Simulation summary

Q: What does r²SCAN+rVV10 give for C17H19ClN2O (P-1)?
A: The ΔE_f is -0.1 eV/atom.